Calculated properties

* SiC (space group F-43m), in hydrostatic tension: RPBE hydrostatic tensile stress (at 0.8% mean linear strain) 4.69 GPa, hydrostatic tensile stress (at 2% mean linear strain) 10.8 GPa, hydrostatic tensile stress (at 4% mean linear strain) 19.1 GPa, hydrostatic tensile stress (at 6% mean linear strain) 25.2 GPa, hydrostatic tensile stress (at 8% mean linear strain) 29.6 GPa, hydrostatic tensile stress (at 10% mean linear strain) 32.5 GPa